Computed values

Ga5Fe12V6Ge in Cmmm, double counting: fixed, bands: pbesol, kelvin: 600 / PBEsol+DMFT at 600 K with a fixed double counting / DMFT magnetic-ion character of the band-edge states (lesser of the two edge values, 0 if there is no gap or a broad band defines it): 0.00 % / average long-lived magnetic moment of the Fe atoms from DMFT: 0.30 μ_B